We ran a mean-field microkinetic model on optB88-vdW//rev-vdW-DF2 (worse than guessing on published processes) on thermal-mode ALD of RuAl, step 1 RuF5, step 2 AlH(CH3)2, on the Al-terminated RuAl(100) growth surface (doses: 10 Pa for 2 s then 100 Pa for 10 s, with 5 s purges) (remark: this model missed its lab check; saturation is unsure, as dense layers rebuild the surface; growth, off the film's composition; the amount may depend on the film's assumed reach; the co-reactant alone keeps depositing its own metal) and found that its net Al growth per cycle (300 °C) is 12 atoms/nm² and its net Ru growth per cycle (300 °C) is 3.9 atoms/nm².

We ran a mean-field microkinetic model on optB88-vdW//rev-vdW-DF2 (worse than guessing on published processes) on thermal ALD of RhAl on Al/Rh-terminated RhAl(110) from Rh(Me-amd)(CO)2, then AlI3, then H2 (doses: 10 Pa for 2 s then 100 Pa for 10 s then 100 Pa for 10 s, with 5 s purges, Me-amd: N,N'-dimethylacetamidinate) (remark: this model missed its lab check; growth from the precursor alone may be false; the precursor already loosens a ligand as it lands; the model has no sink for the precursor's carbon, so any that stays limits growth; unlimited, CVD-like growth from an endless supply of gas, off the film's composition, with solid C favoured) and found that its net Al growth per cycle (100 °C) is 0.030 atoms/nm², its net Rh growth per cycle (100 °C) is 4.5 atoms/nm², its net Al growth per cycle (200 °C) is 11 atoms/nm², its net Rh growth per cycle (200 °C) is 340 atoms/nm², its net Al growth per cycle (300 °C) is 510 atoms/nm² and its net Rh growth per cycle (300 °C) is 8900 atoms/nm².

When the TiI4/Al(CH3)3/H2 thermal ALD process for TiAl on Al-terminated γ-TiAl(110) (doses: 10 Pa for 2 s then 100 Pa for 10 s then 100 Pa for 10 s, with 5 s purges) is calculated with a mean-field microkinetic model on RPBE//rev-vdW-DF2 (worse than guessing on published processes) (remark: this model missed its lab check; saturation is unsure, as dense layers rebuild the surface; the cycles deposit an excess of the co-reactant's metal, with solid C favoured; the co-reactant alone keeps depositing its own metal), the net Al growth per cycle (400 °C) is 5.3 atoms/nm² and the net Ti growth per cycle (400 °C) is 0.012 atoms/nm².

We ran a mean-field microkinetic model on r2SCAN+rVV10//rev-vdW-DF2 (worse than guessing on published processes) on thermal ALD of CoAl on Al/Co-terminated CoAl(110) using Co(CO)3(NO), Al(CH3)2Cl and H2 in sequence (doses: 10 Pa for 2 s then 100 Pa for 10 s then 100 Pa for 10 s, with 5 s purges) (remark: this model missed its lab check; growth from the precursor alone may be false; the model has no sink for the precursor's carbon, so any that stays limits growth; saturation is unsure, as dense layers rebuild the surface; the slab's lower magnetic state isn't used; no growth of CoAl, with solid AlN favoured; that may be false, as this functional puts deposition too far uphill) and found that its net Al growth per cycle (100 °C) is 0.00 atoms/nm², its net Co growth per cycle (100 °C) is 0.00 atoms/nm², its net Al growth per cycle (200 °C) is 0.032 atoms/nm² and its net Co growth per cycle (200 °C) is 0.066 atoms/nm².

We ran a mean-field microkinetic model on optB88-vdW//rev-vdW-DF2 (worse than guessing on published processes) on thermal ALD of Al3Ti on Al-terminated Al3Ti(110) from TiCpCl3, then AlH(CH3)2 (doses: 10 Pa for 2 s then 100 Pa for 10 s, with 5 s purges) (remark: this model missed its lab check; the model has no sink for the precursor's carbon, so any that stays limits growth; the cycles deposit an excess of the co-reactant's metal, with solid C favoured; the co-reactant alone keeps depositing its own metal) and found that its net Al growth per cycle (400 °C) is 4200 atoms/nm² and its net Ti growth per cycle (400 °C) is 0.00 atoms/nm².

When Al3Sc thermal ALD on Al/Sc-terminated Al3Sc(111) using sequential pulses of Sc(acac)3, AlCl3 and H2 (doses: 10 Pa for 2 s then 100 Pa for 10 s then 100 Pa for 10 s, with 5 s purges, acac: acetylacetonate) is calculated with a mean-field microkinetic model on r2SCAN+rVV10//rev-vdW-DF2 (worse than guessing on published processes) (remark: this model missed its lab check; the model has no sink for the precursor's carbon, so any that stays limits growth; saturation is unsure, as dense layers rebuild the surface; no growth of Al3Sc, with solid Sc2O3 favoured; that may be false, as this functional puts deposition too far uphill), the net Al growth per cycle (100 °C) is 0.00 atoms/nm² and the net Sc growth per cycle (100 °C) is 0.00 atoms/nm².

When thermal ALD of CuAl2 on Al-terminated θ-CuAl2(001) from Cu(hfac)2, then AlH3(N(CH3)3) (doses: 10 Pa for 2 s then 100 Pa for 10 s, with 5 s purges, hfac: hexafluoroacetylacetonate) is calculated with a mean-field microkinetic model on r2SCAN+rVV10//rev-vdW-DF2 (worse than guessing on published processes) (remark: this model missed its lab check; the precursor already loosens a ligand as it lands; the model has no sink for the precursor's carbon, so any that stays limits growth; saturation is unsure, as dense layers rebuild the surface; the cycles deposit an excess of the co-reactant's metal, off the film's composition, with solid C favoured; the co-reactant alone keeps depositing its own metal; may be a numerical spike), the net Al growth per cycle (200 °C) is 100000 atoms/nm² and the net Cu growth per cycle (200 °C) is 0.21 atoms/nm².

When thermal NiAl ALD (substrate: Al/Ni-terminated NiAl(110), sequence: Ni(CH2CHCH2)Cp/purge/AlH(CH3)2/purge) (doses: 10 Pa for 2 s then 100 Pa for 10 s, with 5 s purges) is calculated with a mean-field microkinetic model on r2SCAN+rVV10//rev-vdW-DF2 (worse than guessing on published processes) (remark: this model missed its lab check; the model has no sink for the precursor's carbon, so any that stays limits growth; saturation is unsure, as dense layers rebuild the surface; no growth of NiAl, with solid C favoured; that may be false, as this functional puts deposition too far uphill), the net Al growth per cycle (200 °C) is 0.00 atoms/nm² and the net Ni growth per cycle (200 °C) is 0.00 atoms/nm².